r²SCAN run on alpha-alumina, Al-site Ga complexed with interstitial H, net spin moment: 1 μB for charge -2, 0 μB for charge -3, metastable defect configuration for charge -3 (remark: the pair isn't bound at some charges; one charge would lose its carrier to a band; from an extrapolated curve; such values missed their lab check) finished: reorganization energy in charge state -3, from the optimized geometry of charge state -2 = 1.23 eV, Huang–Rhys factor on the q = -3 potential energy surface, starting from the q = -2 structure = 19